formula & space group & case & experimental value & method & result \\
\hline
ZnCd2PbSe4 & Cm & under biaxial strain of +0.8% in the (010) plane & - & PBEsol & energy relative to the unstrained cell 0.628 meV/atom; mean in-plane stress, positive in tension 0.534 GPa \\
zirconium trisulphide (ZrS3) & P21/m & [001] axis strained uniaxially by -0.75% & - & SCAN+rVV10 & mean electron mass 0.75 m_e \\
InHgPS & R3m & keeping the HgInPSe lattice & - & PBEsol & elastic constant C44 21.70 GPa; Poisson's ratio (Hill average) 0.274; longitudinal speed of sound in a polycrystal 3.683 km/s; transverse speed of sound in a polycrystal 2.056 km/s; elastic Debye temperature 227.2 K \\
Zn6Hg2S6TeSe & Imm2 & +0.8% biaxial strain in the (001) plane & - & r2SCAN & volume 22.7 Å³/atom \\
Ga7P5Sb2 & R3m & - & - & GFN1-xTB (tight binding) & elastic constant C44 25.05 GPa; Poisson's ratio (Hill average) 0.340; Vickers hardness (empirical estimate) 3.507 GPa; longitudinal speed of sound in a polycrystal 4.692 km/s; transverse speed of sound in a polycrystal 2.313 km/s; elastic Debye temperature 267.2 K \\
SnIn3Au2Cu2 & Pmm2 & - & - & PBEsol & energy of formation -0.10 eV/atom \\
AlKSe2 & I4/mcm & (001) plane strained biaxially by +2.4%, remaining dimensions unchanged & - & PBEsol & mean electron mass 0.22 m_e \\
Ru12LaB6 & R-3m & - & - & HSE06 & density of states within about 0.4 eV of the Fermi level 0.513 states/eV per atom \\
CuF2 & Pa-3 & - & CuF2 (P21/c): density = 4.85 g/cm³ & r2SCAN & density 5.503 g/cm³; mean distance to the nearest neighbour 2.029 Å; lattice constant a 4.967 Å; mean distance from the Cu site to its 6 nearest neighbours 2.029 Å \\
VMoCr2N4 & P-6m2 & under biaxial strain of -0.75% in the (0001) plane & - & r2SCAN+rVV10 & density of states within about 0.2 eV of the Fermi level 0.453 states/eV per atom; energy relative to the unstrained cell 2.170 meV/atom; mean in-plane stress, positive in tension -5.639 GPa \\
RuZr3 & Pm-3n & - & - & MS2 & reflectance at 589 nm 67.25 %; refractive index at 589 nm 3.710; extinction coefficient at 589 nm 4.810; refractive index at 193 nm 1.373; extinction coefficient at 193 nm 2.442 \\
TaHfGe & I4/mmm & - & - & r2SCAN-L & density of states within about 0.2 eV of the Fermi level 0.434 states/eV per atom \\